Simulation summary

According to r2SCAN, the platinum copper phosphide Pt6Cu5P (C2/m) has a reflectance at 450 nm of 54 %, a reflectance at 550 nm of 59 %, a reflectance at 633 nm of 59 % and a reflectance at 650 nm of 59 %.

At the r²SCAN+rVV10 level, the thallium protactinium uranium selenide Tl3PaU2Se6 (C2/m) shows an average volume per atom of 29.1 A^3/atom.

According to r2SCAN, NdPt (Cmcm) has a L* of 73, a CIELAB a* of -2, a CIELAB yellow-blue coordinate b* of -5 and a chroma (C*_ab) of 5.

At the r2SCAN level, Y10OsAl3 intermetallic (P63/mmc) shows an average volume per atom of 27.6 A^3/atom.

At the r2SCAN level, Y2Pd2Al intermetallic (Immm) shows a V_zz(Y) of 4.27 ×10²¹ V/m², an yttrium electric field gradient (EFG) asymmetry parameter of 0.58, a V_zz(Pd) of 14.0 ×10²¹ V/m², a palladium electric field gradient (EFG) asymmetry parameter of 0.31, a magnitude of C_Q(Pd) of 223 MHz and a highest NQR transition frequency for Pd of 65.7 MHz.

According to r²SCAN+rVV10, AsP2 (C2/m) has a 4s-projected electron count per As site in the occupied bands of 1.8, an arsenic 4s band centre (filled states only, Fermi level at zero) of -10.11 eV, a 4p-projected electron count per As site in the occupied bands of 3.1, an arsenic 4p band centre (filled states only, Fermi level at zero) of -2.84 eV, a 3p-projected electron count per P site in the occupied bands of 3.3 and a phosphorus 3p band centre (filled states only, Fermi level at zero) of -4.01 eV.

According to r2SCAN, Ba3YZn4 intermetallic (P4/mmm) has an unscreened plasma frequency of 3.77 eV, an rms electron group velocity at E_F of 5.23 ×10⁵ m/s, a product of electrical resistivity ρ and carrier mean free path λ of 18.7 ×10⁻¹⁶ Ω m², a ħω_p,min of 1.89 eV, a max. plasma freq. of 4.43 eV and a ρλ along the most favorable axis of 13.8 ×10⁻¹⁶ Ω m².

According to r²SCAN+rVV10, Swarts reagent (SbF3) (R-3) has an in-plane electron effective mass m*_ab of 1.4 mₑ and an electron mass parallel to the c-axis of 2.9 mₑ.

According to r2SCAN, zirconium(IV) fluoride (ZrF4) (P-1) has a formation energy from the elements of -4.00 eV atom⁻¹. In the lab, ZrF4 (C2/c) shows a formation enthalpy of -1911 kJ/mol, or -3.961 eV/atom (298 K, fluorine bomb calorimetry).

According to r2SCAN, VMoIrPt (Pmmm) has a small-sphere absorption in water over the 400–700 nm range of 7.7 μm²/μm³ and a small-sphere absorption in water over the 700–1350 nm range of 3.5 μm²/μm³.

At the r²SCAN+rVV10 level, Be1 In2 Po4 (I-4) shows a ΔE_hull of 0.0 meV per atom, an atomisation energy per atom of 2.94 eV atom⁻¹, a mass density of 7.44 g/cm^3 and a formation energy with SOC of -0.149 eV atom⁻¹.

At the r2SCAN level, Hf3Ni2RhAl3 intermetallic (P-62m) shows an unscreened Drude plasma energy of 3.66 eV, a minimum Drude plasma frequency over polarization directions of 2.34 eV, a lowest plasmon energy of 16.63 eV, an absorptance averaged over the solar spectrum in the opaque limit of 45 %, a fraction of daylight transmitted by a 10-nm-thick film of 16 % and a hyperbolic bandwidth of 0.00 eV.